Simulation summary

V_Si near the interface of 4H-SiC with SiO$_2$ on both polar c-plane faces (5.8 Å into the 4H-SiC from interface 1, the Si face, (0001), of 4H-SiC against SiO2, at a site bonded to 4 C) was studied in HSE06 (remark: one site in one model; a metastable level; this method missed its lab check), where its transition level above valence band of 4H-SiC (-1/-2) equals 2.33 eV, its transition level below conduction band of 4H-SiC (-1/-2) equals 0.81 eV, its transition level above valence band of amorphous SiO2 (-1/-2) equals 4.42 eV and its transition level below conduction band of amorphous SiO2 (-1/-2) equals 3.06 eV.